Relaxed structures from a DFT study of interstitial H at the (101) twin boundary in monoclinic HfO2

They can include metastable forms and reference structures, such as a clean host or a free molecule. Learned potentials proposed many of the starting structures, and made any amorphous part.

A periodic cell (HHf80O160, charge -1), relaxed in r2SCAN:
241
Lattice="5.1817 7.9432 0 -5.1817 7.9432 0 0 0 33.8204" pbc="T T T"
Hf -2.709 7.967 0.149
Hf 2.472 7.967 0.149
O -3.832 6 0.203
O 1.349 6 0.203
O -1.037 9.143 0.321
O 4.145 9.142 0.32
O -1.595 6.892 1.515
O 3.587 6.891 1.515
O 1.245 3.829 1.58
O 1.245 11.771 1.581
Hf -0.19 5.45 1.654
Hf -0.189 13.393 1.655
Hf 0.197 2.006 1.764
O -1.375 3.706 1.836
Hf 0.197 9.948 1.766
O -1.375 11.649 1.837
O -3.613 8.419 1.923
O 1.569 8.418 1.923
O -0.998 8.963 3.146
O 4.183 8.963 3.144
O 1.276 5.878 3.167
O 1.276 13.822 3.168
Hf -2.366 7.475 3.387
Hf 2.815 7.473 3.386
Hf 2.384 4.045 3.476
Hf 2.383 11.988 3.476
O 0.964 2.59 3.696
O -1.248 5.665 3.671
O 0.963 10.534 3.698
O -1.248 13.607 3.672
O -1.645 3.027 4.818
O -3.861 7.92 4.844
O 1.321 7.921 4.843
O -1.644 10.968 4.819
Hf -0.218 1.593 5.05
Hf -0.215 9.535 5.057
Hf 0.219 6.098 5.165
Hf 0.219 14.043 5.168
O -1.337 7.716 5.342
O 3.845 7.714 5.34
O 1.696 4.713 5.372
O 1.693 12.656 5.374
O 1.268 2.033 6.528
O -0.9 5.038 6.507
O 1.268 9.977 6.535
O -0.892 12.979 6.513
Hf -2.371 3.644 6.747
Hf -2.359 11.587 6.744
Hf -2.807 8.158 6.857
Hf 2.376 8.154 6.855
O -1.249 9.768 7.024
O 3.926 9.767 7.015
O -4.3 6.794 7.074
O 0.878 6.795 7.069
O 1.334 4.099 8.196
O -1.703 7.073 8.189
O 3.476 7.06 8.187
O 1.333 12.04 8.217
Hf -0.222 5.695 8.432
Hf -0.213 13.635 8.444
Hf 0.215 2.257 8.518
Hf 0.22 10.2 8.547
O -1.342 3.872 8.703
O -1.332 11.81 8.709
O -3.44 8.866 8.761
O 1.744 8.86 8.757
O 4.32 9.101 9.848
O -3.917 6.15 9.908
O 1.258 6.153 9.891
O -0.83 9.091 9.871
Hf 2.823 7.748 10.119
Hf -2.335 7.762 10.126
Hf -2.809 4.329 10.216
Hf 2.347 4.301 10.187
O 0.805 2.988 10.389
O -1.251 5.918 10.396
O 0.86 10.925 10.441
O -1.257 13.846 10.409
O -1.892 10.977 11.464
O -1.708 3.229 11.552
O -3.836 8.188 11.598
O 1.366 8.18 11.604
Hf -0.195 1.88 11.792
Hf 0.256 6.362 11.897
Hf -0.198 9.872 11.858
Hf 0.224 14.322 11.925
O 1.7 4.933 12.087
O -1.3 7.96 12.085
O 3.893 8.027 12.061
O 1.688 12.909 12.125
H -0.297 11.57 12.898
O -0.903 5.328 13.231
O 1.279 2.283 13.275
O 1.367 10.15 13.301
O -1.141 13.594 13.277
Hf -2.2 11.826 13.368
Hf -2.348 3.901 13.473
Hf -2.787 8.406 13.552
Hf 2.43 8.377 13.579
O -1.219 2.085 13.764
O -4.155 6.903 13.8
O 1.029 6.922 13.798
O -1.289 9.848 13.864
O -1.569 7.392 15.028
O 1.461 4.225 15.119
O 3.706 7.565 15.089
O 1.439 12.185 15.092
Hf -0.143 5.921 15.177
Hf 0.234 10.447 15.237
Hf -0.189 13.911 15.18
Hf 0.26 2.508 15.261
O -1.164 12.062 15.314
O -1.192 4.111 15.354
O -3.571 8.967 15.431
O 1.618 8.982 15.444
O -4.109 6.731 16.633
O 1.076 6.742 16.625
O -1.327 9.901 16.73
Hf -2.44 7.914 16.778
Hf 2.728 7.953 16.815
O 3.851 9.922 16.763
Hf -2.426 3.935 17.04
Hf -2.431 11.883 17.003
O -1.294 5.877 17.141
O -1.318 13.837 17.115
O 1.083 2.754 17.235
O 1.063 10.718 17.219
O 1.628 5.01 18.416
O 1.629 12.958 18.433
Hf 0.221 6.453 18.545
O -1.213 8.083 18.482
O 3.973 8.085 18.498
Hf 0.222 14.399 18.547
Hf -0.178 9.917 18.641
Hf -0.169 1.971 18.655
O -3.78 8.204 18.766
O 1.405 8.213 18.762
O -1.537 11.445 18.831
O -1.537 3.499 18.855
O 1.02 2.952 20.063
O -1.244 6.042 20.091
O 3.937 6.04 20.088
O 1.016 10.896 20.058
Hf -2.789 4.434 20.277
Hf 2.398 4.433 20.262
Hf -2.355 7.867 20.363
Hf 2.828 7.867 20.37
O -3.901 6.249 20.592
O 1.283 6.246 20.585
O -0.949 9.33 20.604
O 4.236 9.328 20.616
O -3.506 8.889 21.736
O 1.672 8.887 21.736
O -1.296 3.998 21.768
O -1.297 11.94 21.762
Hf 0.243 2.376 21.944
Hf 0.239 10.317 21.937
Hf -0.193 5.816 22.054
Hf -0.196 13.758 22.055
O 1.358 4.202 22.258
O -1.657 7.213 22.29
O 3.522 7.211 22.291
O 1.356 12.142 22.258
O -4.264 6.88 23.428
O 0.918 6.881 23.428
O -1.243 1.942 23.453
O -1.244 9.886 23.45
Hf -2.792 8.268 23.635
Hf 2.388 8.27 23.638
Hf -2.35 3.761 23.74
Hf -2.35 11.705 23.738
O 1.28 2.149 23.942
O 1.279 10.092 23.941
O -0.874 5.143 23.983
O -0.874 13.085 23.983
O 1.721 4.843 25.1
O -1.314 7.832 25.132
O 3.868 7.831 25.133
O 1.721 12.786 25.1
Hf 0.238 6.221 25.327
Hf 0.238 14.164 25.327
Hf -0.202 1.712 25.42
Hf -0.203 9.656 25.419
O -3.833 8.048 25.634
O 1.349 8.049 25.634
O -1.682 3.094 25.665
O -1.682 11.037 25.663
O 0.906 2.795 26.782
O -1.243 5.787 26.824
O 0.905 10.738 26.782
O -1.243 13.73 26.824
Hf 2.386 4.171 27.006
Hf 2.385 12.115 27.007
Hf -2.353 7.608 27.111
Hf 2.829 7.607 27.111
O -3.902 5.994 27.314
O 1.279 5.994 27.314
O -0.885 8.998 27.336
O 4.297 8.998 27.337
O -1.323 3.735 28.508
O -3.482 8.669 28.475
O 1.7 8.669 28.475
O -1.323 11.678 28.508
Hf 0.231 2.118 28.693
Hf 0.23 10.061 28.693
Hf -0.206 5.558 28.804
Hf -0.206 13.501 28.805
O 1.332 3.94 29.001
O -1.636 6.99 29.028
O 3.546 6.99 29.029
O 1.332 11.883 29.001
O -4.206 6.554 30.151
O 0.976 6.554 30.151
O -1.243 9.631 30.176
O 3.939 9.631 30.176
Hf -2.789 8.011 30.381
Hf 2.392 8.011 30.381
Hf -2.358 11.442 30.473
Hf 2.823 11.442 30.473
O -0.988 4.986 30.702
O -3.9 9.842 30.677
O 1.282 9.842 30.677
O -0.988 12.928 30.702
O 1.573 4.443 31.924
O 1.573 12.386 31.924
O -1.364 7.673 32.007
O 3.818 7.672 32.006
Hf 0.203 5.975 32.093
Hf 0.203 13.918 32.093
Hf -0.184 1.476 32.203
Hf -0.184 9.42 32.204
O -1.591 2.918 32.335
O -3.928 7.798 32.268
O 1.254 7.798 32.267
O -1.591 10.861 32.335
O -1.038 5.174 33.526
O -1.037 13.117 33.526
O -3.833 9.975 33.642
O 1.349 9.975 33.643
Hf 2.472 3.996 33.71
Hf 2.472 11.939 33.71

A periodic cell (HHf80O160, charge -1), relaxed in r2SCAN:
241
Lattice="5.1817 7.9432 0 -5.1817 7.9432 0 0 0 33.8204" pbc="T T T"
Hf -2.741 7.963 0.136
Hf 2.441 7.963 0.137
O -3.862 5.999 0.194
O 1.32 5.999 0.195
O -1.07 9.145 0.314
O 4.112 9.145 0.314
O -1.619 6.89 1.502
O 3.563 6.89 1.503
O 1.222 3.827 1.572
Hf -0.213 5.447 1.646
O 1.222 11.77 1.572
Hf -0.214 13.391 1.646
Hf 0.173 2.004 1.754
O -1.396 3.703 1.832
Hf 0.172 9.948 1.754
O -1.396 11.646 1.832
O -3.637 8.417 1.915
O 1.545 8.417 1.916
O -1.017 8.962 3.137
O 4.165 8.961 3.138
O 1.257 5.875 3.159
O 1.257 13.819 3.159
Hf -2.384 7.475 3.373
Hf 2.797 7.474 3.374
Hf 2.365 4.042 3.468
Hf 2.365 11.986 3.465
O 0.946 2.589 3.688
O -1.266 5.665 3.661
O 0.946 10.533 3.688
O -1.266 13.608 3.662
O -1.66 3.023 4.809
O -3.875 7.921 4.833
O 1.307 7.922 4.833
O -1.661 10.966 4.811
Hf -0.229 1.592 5.044
Hf -0.229 9.536 5.045
Hf 0.208 6.099 5.152
Hf 0.207 14.041 5.153
O -1.349 7.715 5.331
O 3.833 7.714 5.332
O 1.681 4.712 5.366
O 1.682 12.655 5.364
O 1.258 2.035 6.523
O -0.905 5.037 6.499
O 1.26 9.977 6.524
O -0.905 12.977 6.5
Hf -2.373 3.645 6.732
Hf -2.376 11.587 6.739
Hf -2.816 8.156 6.84
Hf 2.367 8.157 6.845
O -1.258 9.771 7.016
O 3.923 9.769 7.016
O -4.306 6.79 7.057
O 0.879 6.79 7.057
O 1.328 4.091 8.205
O -1.702 7.076 8.168
O 3.473 7.07 8.174
O 1.33 12.035 8.197
Hf -0.214 5.696 8.423
Hf -0.225 13.636 8.422
Hf 0.215 2.263 8.526
Hf 0.218 10.211 8.526
O -1.331 3.869 8.696
O -3.456 8.856 8.744
O -1.341 11.812 8.704
O 1.725 8.855 8.751
O -3.916 6.148 9.877
O 1.265 6.148 9.891
O -0.871 9.115 9.859
O 4.314 9.094 9.86
Hf -2.36 7.749 10.101
Hf 2.814 7.737 10.114
Hf -2.793 4.307 10.198
Hf 2.373 4.307 10.221
O 0.845 2.974 10.425
O -1.243 5.928 10.368
O 0.847 10.932 10.428
O -1.252 13.857 10.379
O -1.723 3.195 11.524
O -1.762 11.138 11.545
O -3.831 8.218 11.564
O 1.345 8.214 11.572
Hf -0.218 1.851 11.793
Hf -0.245 9.826 11.799
Hf 0.221 6.386 11.89
Hf 0.262 14.281 11.862
O 1.733 5.033 12.119
O 3.866 7.935 12.095
O -1.326 7.975 12.071
O 1.821 12.983 12.07
O -0.627 12.99 13.123
O -0.882 5.298 13.215
O 1.251 10.247 13.246
O 1.228 2.311 13.27
Hf -2.383 3.916 13.47
Hf -2.836 8.443 13.547
Hf -2.37 11.95 13.527
Hf 2.359 8.443 13.565
O -1.292 2.105 13.729
O -4.258 6.981 13.747
O 0.895 7.035 13.777
O -1.281 10.007 13.771
H 2.88 5.743 14.404
O -1.643 7.41 14.99
O 3.747 7.746 15.056
O 1.423 12.134 15.111
Hf -0.382 13.922 15.062
O 1.343 4.165 15.182
Hf -0.213 5.947 15.165
Hf 0.147 2.454 15.297
O -1.243 4.121 15.345
Hf 0.177 10.436 15.276
O -3.601 8.984 15.409
O 1.577 8.989 15.409
O -1.187 12.001 15.438
O -4.234 6.705 16.571
O 0.992 6.766 16.613
O -1.381 9.835 16.739
Hf -2.541 7.88 16.778
Hf 2.68 7.94 16.791
O 3.766 9.946 16.766
Hf -2.52 3.948 17.008
Hf -2.527 11.863 17.022
O -1.389 5.904 17.108
O 3.704 5.968 17.064
O 1.011 10.681 17.242
O 1.02 2.688 17.255
O 1.526 4.992 18.408
O 1.543 12.96 18.417
Hf 0.14 6.455 18.537
O -1.306 8.062 18.492
O 3.89 8.101 18.492
Hf 0.125 14.39 18.481
Hf -0.256 9.891 18.64
Hf -0.264 1.983 18.669
O -3.86 8.162 18.733
O -1.606 3.521 18.845
O 1.321 8.2 18.764
O -1.599 11.452 18.819
O 0.957 2.939 20.063
O -1.315 6.033 20.086
O 3.86 6.036 20.063
O 0.943 10.888 20.053
Hf -2.866 4.43 20.264
Hf 2.326 4.433 20.259
Hf -2.44 7.848 20.353
Hf 2.754 7.859 20.36
O -3.97 6.24 20.588
O 1.212 6.238 20.578
O -1.03 9.324 20.599
O 4.159 9.328 20.618
O -3.582 8.878 21.73
O 1.6 8.877 21.73
O -1.369 3.993 21.762
O -1.368 11.939 21.752
Hf 0.177 2.371 21.942
Hf 0.17 10.309 21.925
Hf -0.265 5.809 22.047
Hf -0.26 13.754 22.04
O 1.291 4.198 22.252
O -1.726 7.207 22.283
O 3.454 7.203 22.279
O 1.285 12.134 22.253
O -4.33 6.874 23.42
O 0.853 6.874 23.42
O -1.31 9.882 23.443
O 3.873 9.878 23.448
Hf -2.857 8.263 23.626
Hf 2.324 8.262 23.629
Hf -2.416 3.754 23.729
Hf -2.412 11.701 23.728
O 1.216 2.146 23.935
O 1.217 10.085 23.934
O -0.939 5.136 23.977
O -0.937 13.079 23.974
O 1.662 4.837 25.094
O -1.374 7.827 25.125
O 3.807 7.825 25.126
O 1.661 12.78 25.093
Hf 0.178 6.214 25.317
Hf 0.178 14.157 25.315
Hf -0.263 1.707 25.413
Hf -0.262 9.651 25.41
O -3.892 8.042 25.625
O 1.29 8.042 25.626
O -1.74 3.089 25.657
O -1.739 11.033 25.656
O 0.85 2.79 26.774
O -1.299 5.782 26.817
O 0.85 10.733 26.773
O -1.299 13.724 26.817
Hf 2.332 4.167 26.998
Hf 2.331 12.11 26.998
Hf -2.408 7.602 27.099
Hf 2.774 7.601 27.1
O 1.226 5.99 27.307
O -0.939 8.993 27.329
O 4.243 8.993 27.33
O 1.226 13.934 27.306
O -1.373 3.731 28.501
O -3.532 8.665 28.467
O 1.65 8.664 28.468
O -1.373 11.674 28.501
Hf 0.181 2.112 28.682
Hf 0.181 10.055 28.681
Hf -0.256 5.554 28.796
Hf -0.256 13.497 28.796
O 1.283 3.935 28.993
O -1.684 6.986 29.02
O 3.497 6.985 29.02
O 1.283 11.878 28.993
O -4.252 6.55 30.142
O 0.93 6.55 30.143
O -1.288 9.624 30.168
O 3.893 9.624 30.168
Hf -2.834 8.008 30.372
Hf 2.348 8.008 30.372
Hf -2.402 11.437 30.462
Hf 2.779 11.437 30.462
O -1.032 4.983 30.696
O -3.943 9.84 30.669
O 1.239 9.84 30.669
O -1.032 12.926 30.695
O 1.535 4.44 31.917
O 1.535 12.383 31.916
O -1.405 7.67 32.003
O 3.777 7.67 32.002
Hf 0.165 5.971 32.082
Hf 0.165 13.914 32.082
Hf -0.222 1.473 32.196
Hf -0.222 9.416 32.196
O -1.629 2.915 32.323
O -3.967 7.795 32.259
O 1.214 7.795 32.259
O -1.629 10.858 32.324
O -1.067 5.167 33.52
O -1.067 13.11 33.52
O 1.316 2.028 33.633
O 1.316 9.971 33.633
Hf 2.441 3.994 33.698
Hf 2.441 11.937 33.698

A periodic cell (HHf80O160, charge -1), relaxed in r2SCAN:
241
Lattice="5.1817 7.9432 0 -5.1817 7.9432 0 0 0 33.8204" pbc="T T T"
Hf -2.736 7.962 0.123
Hf 2.445 7.962 0.123
O -3.86 5.996 0.184
O 1.322 5.996 0.184
O -1.064 9.137 0.299
O 4.118 9.137 0.3
O -1.621 6.884 1.492
O 3.561 6.884 1.492
O 1.22 3.821 1.559
Hf -0.215 5.441 1.628
O 1.22 11.765 1.559
Hf -0.216 13.385 1.628
Hf 0.172 1.998 1.739
Hf 0.172 9.941 1.739
O -1.399 3.696 1.815
O -1.399 11.639 1.815
O -3.638 8.411 1.902
O 1.543 8.411 1.902
O 1.249 5.868 3.146
O -1.023 8.952 3.121
O 4.16 8.951 3.122
O 1.249 13.811 3.146
Hf 2.358 4.034 3.45
Hf -2.392 7.464 3.358
Hf 2.79 7.464 3.358
Hf 2.358 11.978 3.449
O -1.276 5.651 3.647
O -1.276 13.595 3.647
O 0.936 2.581 3.675
O 0.937 10.524 3.675
O -1.674 3.01 4.795
O -3.886 7.909 4.821
O 1.296 7.908 4.821
O -1.675 10.954 4.795
Hf -0.243 1.581 5.026
Hf -0.244 9.525 5.024
Hf 0.195 6.084 5.136
Hf 0.194 14.026 5.138
O 1.669 4.699 5.35
O -1.36 7.701 5.313
O 3.822 7.7 5.315
O 1.669 12.641 5.349
O 1.24 2.023 6.508
O -0.92 5.018 6.483
O 1.242 9.962 6.507
O -0.919 12.959 6.485
Hf -2.393 11.574 6.722
Hf 2.792 11.572 6.718
Hf -2.835 8.14 6.818
Hf 2.348 8.139 6.82
O -4.322 6.768 7.041
O 0.861 6.768 7.042
O -1.281 9.754 6.996
O 3.901 9.751 7
O 1.307 4.075 8.189
O -1.724 7.058 8.15
O 3.455 7.052 8.155
O 1.308 12.016 8.182
Hf -0.242 5.678 8.404
Hf -0.241 13.618 8.407
Hf 0.196 2.247 8.505
Hf 0.197 10.188 8.497
O -1.355 3.853 8.684
O -3.494 8.821 8.718
O 1.69 8.817 8.723
O -1.359 11.798 8.692
O -0.917 9.111 9.83
O 4.281 9.088 9.843
O -3.941 6.117 9.873
O 1.236 6.117 9.882
Hf -2.396 7.73 10.079
Hf 2.797 7.722 10.081
Hf 2.349 4.297 10.205
Hf 2.352 12.232 10.191
O 0.864 2.923 10.401
O -1.29 5.91 10.361
O 0.856 10.866 10.391
O -1.277 13.85 10.367
O -1.702 3.223 11.506
O -3.866 8.171 11.545
O 1.319 8.181 11.546
O -1.723 11.177 11.545
Hf -0.228 1.834 11.78
Hf -0.257 9.802 11.761
Hf 0.181 6.337 11.875
Hf 0.216 14.277 11.878
O -1.34 7.972 12.04
O 1.66 4.953 12.113
O 3.836 7.938 12.08
O 1.658 12.868 12.087
O 1.22 2.255 13.246
O -0.962 5.312 13.204
O 1.22 10.21 13.213
O -0.947 13.285 13.219
Hf -2.376 3.88 13.463
Hf -2.795 8.415 13.548
Hf 2.298 8.395 13.485
Hf -2.411 11.847 13.514
O -4.215 6.969 13.746
O 0.853 6.997 13.73
O -1.277 10.026 13.746
O 3.841 9.989 13.678
H 2.925 6.775 14.829
O -1.577 7.395 14.97
O 1.424 4.28 15.114
O 1.425 12.155 15.065
Hf -0.154 5.861 15.171
Hf -0.295 14.056 15.153
O -1.197 4.027 15.325
Hf 0.211 10.467 15.277
Hf 0.002 2.165 15.368
O -3.437 9.046 15.399
O 1.687 9.009 15.354
O -1.202 12.085 15.361
O 4.45 8.173 15.544
O -4.037 6.617 16.586
O 1.015 6.793 16.598
Hf -2.441 7.884 16.746
Hf 2.763 7.94 16.75
O -1.328 9.887 16.713
O 3.646 10.044 16.907
Hf -2.486 3.995 17.021
Hf -2.532 11.842 16.963
O -1.307 5.874 17.09
O 3.816 5.991 17.077
O 0.979 2.695 17.207
O 1.012 10.742 17.204
O 1.583 4.995 18.37
Hf 0.209 6.474 18.516
O -1.23 8.083 18.46
O 3.954 8.117 18.505
O 1.569 12.958 18.461
Hf 0.2 14.429 18.5
Hf -0.209 9.925 18.63
Hf -0.266 2.031 18.696
O -3.791 8.189 18.72
O 1.393 8.224 18.733
O -1.583 11.449 18.789
O -1.544 3.609 18.883
O 0.992 10.898 20.05
O 0.997 2.961 20.06
O 3.914 6.046 20.055
O -1.269 6.075 20.084
Hf 2.38 4.441 20.23
Hf -2.825 4.461 20.279
Hf -2.39 7.877 20.337
Hf 2.799 7.872 20.342
O 1.263 6.248 20.548
O -3.927 6.281 20.599
O -0.989 9.349 20.583
O 4.181 9.365 20.627
O -3.54 8.901 21.723
O 1.632 8.881 21.718
O -1.326 11.952 21.739
O -1.322 4.019 21.768
Hf 0.221 2.395 21.944
Hf 0.212 10.323 21.916
Hf -0.22 5.831 22.032
Hf -0.224 13.771 22.033
O 1.333 4.219 22.244
O -1.679 7.232 22.279
O 3.496 7.22 22.268
O 1.322 12.15 22.253
O -1.271 1.951 23.443
O -4.293 6.889 23.416
O 0.895 6.885 23.413
O -1.272 9.898 23.434
Hf -2.821 8.277 23.614
Hf 2.36 8.276 23.615
Hf -2.376 3.772 23.725
Hf -2.375 11.717 23.717
O 1.252 2.162 23.93
O 1.253 10.097 23.924
O -0.906 5.159 23.97
O -0.905 13.096 23.966
O 1.693 4.848 25.086
O -1.341 7.84 25.116
O 3.839 7.836 25.116
O 1.692 12.791 25.087
Hf 0.21 6.227 25.308
Hf 0.21 14.171 25.308
Hf -0.231 1.717 25.403
Hf -0.23 9.662 25.398
O -3.861 8.056 25.62
O 1.321 8.055 25.618
O -1.706 11.045 25.647
O -1.706 3.103 25.651
O 0.878 2.798 26.767
O -1.271 5.792 26.809
O 0.878 10.741 26.765
O -1.271 13.734 26.808
Hf 2.358 4.174 26.986
Hf 2.357 12.119 26.989
Hf -2.38 7.612 27.089
Hf 2.801 7.61 27.089
O 1.252 5.998 27.299
O -0.914 9.004 27.319
O 4.266 9.002 27.32
O 1.251 13.942 27.299
O -1.351 3.736 28.491
O -3.509 8.671 28.458
O 1.672 8.67 28.458
O -1.351 11.679 28.491
Hf 0.203 2.119 28.673
Hf 0.203 10.062 28.671
Hf -0.235 5.559 28.782
Hf -0.235 13.502 28.782
O 1.303 3.941 28.986
O -1.661 6.992 29.011
O 3.519 6.992 29.011
O 1.303 11.885 28.985
O -4.234 6.552 30.133
O 0.948 6.552 30.133
O -1.27 9.629 30.159
O 3.912 9.629 30.159
Hf -2.818 8.009 30.359
Hf 2.363 8.009 30.359
Hf -2.386 11.44 30.45
Hf 2.796 11.44 30.451
O -1.018 4.986 30.684
O -3.927 9.841 30.66
O 1.255 9.841 30.66
O -1.018 12.929 30.684
O 1.545 4.439 31.905
O 1.545 12.382 31.904
O -1.395 7.67 31.989
O 3.787 7.67 31.989
Hf 0.175 5.971 32.07
Hf 0.175 13.914 32.07
Hf -0.212 1.472 32.18
O -3.958 7.794 32.248
O 1.224 7.795 32.248
Hf -0.212 9.415 32.179
O -1.618 2.915 32.316
O -1.618 10.858 32.316
O -1.065 5.168 33.506
O -1.064 13.111 33.506
O -3.859 9.968 33.623
O 1.323 9.968 33.623
Hf 2.445 3.99 33.686
Hf 2.445 11.933 33.686

A periodic cell (HHf80O160, charge -1), relaxed in r2SCAN:
241
Lattice="5.1817 7.9432 0 -5.1817 7.9432 0 0 0 33.8204" pbc="T T T"
Hf -2.699 7.956 0.119
Hf 2.482 7.956 0.119
O -3.825 5.988 0.178
O 1.356 5.987 0.178
O -1.024 9.125 0.291
O 4.158 9.126 0.291
O -1.593 6.879 1.49
O 3.589 6.879 1.49
O 1.247 3.815 1.551
Hf -0.188 5.437 1.619
O 1.247 11.759 1.551
Hf -0.188 13.381 1.618
Hf 0.201 1.992 1.733
Hf 0.201 9.935 1.733
O -1.374 3.693 1.807
O -1.374 11.637 1.807
O -3.611 8.406 1.894
O 1.57 8.406 1.894
O 1.27 5.868 3.137
O -1.003 8.952 3.113
O 4.178 8.953 3.113
O 1.27 13.812 3.137
Hf 2.377 4.036 3.44
Hf -2.372 7.462 3.353
Hf 2.81 7.463 3.354
Hf 2.377 11.979 3.441
O -1.258 5.65 3.643
O -1.258 13.593 3.643
O 0.956 2.58 3.668
O 0.957 10.522 3.668
O -1.659 3.016 4.79
O -3.873 7.911 4.812
O 1.309 7.91 4.812
O -1.658 10.959 4.789
Hf -0.232 1.586 5.018
Hf -0.232 9.528 5.016
Hf 0.207 6.087 5.131
Hf 0.207 14.03 5.13
O 1.676 4.699 5.339
O -1.349 7.707 5.308
O 3.833 7.707 5.308
O 1.677 12.642 5.34
O 1.246 2.028 6.499
O -0.917 5.028 6.477
O 1.246 9.972 6.498
O -0.917 12.972 6.476
Hf -2.386 11.58 6.711
Hf 2.796 11.58 6.714
Hf -2.831 8.149 6.81
Hf 2.352 8.148 6.812
O -4.316 6.775 7.032
O 0.866 6.775 7.033
O -1.278 9.76 6.991
O 3.904 9.761 6.994
O 3.456 7.072 8.15
O 1.306 4.083 8.177
O -1.727 7.069 8.151
O 1.307 12.027 8.176
Hf -0.247 5.694 8.399
Hf -0.247 13.639 8.398
Hf 0.193 2.254 8.499
Hf 0.196 10.2 8.49
O -1.358 3.869 8.682
O -3.503 8.825 8.712
O 1.681 8.829 8.712
O -1.36 11.815 8.677
O -0.925 9.12 9.824
O 4.259 9.116 9.836
O -3.951 6.135 9.86
O 1.227 6.142 9.858
Hf -2.409 7.737 10.08
Hf 2.77 7.743 10.087
Hf 2.334 4.318 10.166
Hf 2.339 12.255 10.182
O 0.86 2.929 10.389
O -1.292 5.924 10.368
O 0.86 10.871 10.384
O -1.297 13.875 10.362
O -1.723 3.247 11.522
O -3.892 8.179 11.548
O 1.292 8.179 11.549
O -1.715 11.212 11.505
Hf -0.254 9.795 11.746
Hf -0.258 1.856 11.765
Hf 0.17 6.377 11.89
Hf 0.175 14.3 11.885
O -1.368 7.978 12.04
O 1.611 4.964 12.06
O 3.801 7.991 12.066
O 1.631 12.9 12.071
O 1.235 2.285 13.207
O -0.987 5.347 13.228
O 1.228 10.202 13.206
O -1.033 13.336 13.203
Hf -2.455 11.867 13.418
Hf -2.421 3.905 13.459
Hf -2.854 8.406 13.542
Hf 2.357 8.421 13.586
O -1.277 2.079 13.73
O -1.318 10.03 13.681
O -4.285 6.986 13.761
O 0.922 7.013 13.783
O -1.607 7.443 14.943
O 1.243 12.254 14.87
O 1.243 4.307 14.954
O 3.517 7.469 15.065
Hf -0.221 5.905 15.185
Hf 0.096 10.513 15.175
Hf -0.247 13.882 15.178
Hf 0.217 2.523 15.255
O -1.392 12.064 15.269
O -1.38 4.075 15.377
O -3.561 9.021 15.39
O 1.638 9.233 15.483
O -4.121 6.747 16.572
O 1.054 6.811 16.576
O -1.126 1.861 16.682
O -1.312 9.792 16.67
Hf -2.415 7.903 16.76
Hf 2.657 8.097 16.866
O -1.28 5.931 17.07
O 0.581 11.252 17.081
Hf 2.605 11.673 17.09
Hf -2.312 11.844 17.127
O -1.218 13.735 17.145
O 1.131 2.83 17.197
H 2.086 9.865 17.808
O 1.717 5.031 18.428
O 1.768 13.006 18.436
Hf 0.221 6.385 18.492
O -1.18 8.074 18.466
O 3.979 8.058 18.491
Hf 0.264 14.371 18.496
Hf -0.095 1.943 18.623
Hf -0.025 9.874 18.587
O -3.745 8.206 18.719
O -1.464 3.489 18.809
O 1.383 8.069 18.831
O -1.519 11.312 18.891
O 1.051 2.948 20.044
O 1.094 10.89 20.011
O -1.176 6.023 20.081
O -1.171 13.935 20.077
Hf -2.704 4.438 20.269
Hf 2.448 4.402 20.295
Hf -2.285 7.86 20.33
Hf 2.883 7.809 20.363
O -3.829 6.247 20.588
O 1.364 6.191 20.641
O -0.844 9.293 20.572
O 4.3 9.292 20.589
O -3.424 8.89 21.707
O 1.749 8.874 21.72
O -1.231 3.977 21.755
O -1.235 11.911 21.758
Hf 0.292 2.341 21.92
Hf 0.302 10.291 21.906
Hf -0.128 5.797 22.048
Hf -0.125 13.733 22.032
O 1.419 12.12 22.231
O 1.416 4.155 22.26
O -1.592 7.2 22.265
O 3.587 7.183 22.283
O -1.186 1.92 23.438
O -4.207 6.865 23.41
O 0.972 6.866 23.424
O -1.177 9.862 23.432
Hf -2.732 8.245 23.609
Hf 2.446 8.25 23.619
Hf -2.294 3.738 23.722
Hf -2.29 11.676 23.726
O 1.337 2.115 23.929
O 1.337 10.073 23.924
O -0.82 5.12 23.975
O -0.814 13.058 23.968
O 1.776 4.824 25.082
O -1.263 7.809 25.114
O 3.919 7.808 25.116
O 1.776 12.768 25.079
Hf 0.289 6.201 25.313
Hf 0.288 14.144 25.306
Hf -0.148 1.688 25.398
Hf -0.149 9.632 25.395
O -1.635 3.068 25.648
O -3.784 8.027 25.619
O 1.399 8.034 25.621
O -1.636 11.007 25.65
O 0.946 2.778 26.764
O -1.199 5.768 26.809
O 0.945 10.722 26.763
O -1.199 13.71 26.807
Hf 2.428 4.15 26.983
Hf 2.428 12.093 26.982
Hf -2.309 7.589 27.088
Hf 2.875 7.589 27.091
O -3.86 5.973 27.294
O 1.322 5.975 27.296
O -0.839 8.974 27.317
O 4.342 8.976 27.319
O -1.287 3.713 28.488
O -3.44 8.656 28.452
O 1.742 8.656 28.453
O -1.287 11.656 28.488
Hf 0.266 2.1 28.671
Hf 0.266 10.043 28.669
Hf -0.172 5.537 28.778
Hf -0.17 13.48 28.777
O 1.366 3.925 28.981
O -1.602 6.97 29.011
O 3.58 6.969 29.011
O 1.366 11.867 28.981
O -4.179 6.537 30.128
O 1.002 6.538 30.129
O -1.212 9.614 30.158
O 3.97 9.614 30.158
Hf -2.762 7.992 30.353
Hf 2.419 7.991 30.354
Hf -2.33 11.425 30.448
Hf 2.851 11.425 30.448
O -0.962 4.967 30.678
O -3.872 9.826 30.654
O 1.31 9.825 30.654
O -0.962 12.911 30.677
O 1.593 4.429 31.897
O 1.593 12.371 31.898
O -1.345 7.655 31.983
O 3.837 7.655 31.983
Hf 0.222 5.961 32.066
Hf 0.222 13.904 32.065
Hf -0.165 1.46 32.171
O -3.91 7.784 32.241
O 1.272 7.784 32.241
Hf -0.165 9.403 32.171
O -1.571 2.903 32.315
O -1.571 10.846 32.315
O -1.029 5.163 33.498
O -1.029 13.107 33.497
O -3.818 9.96 33.617
O 1.364 9.961 33.617
Hf 2.484 3.979 33.681
Hf 2.483 11.922 33.681
